CaCoNbO5 in C2/c; PBE+U; volume: 13 Å³/atom
Al2Co in P-3m1, #164, external pressure of 4 GPa; GGA-PBEsol; volume: 13 Å³/atom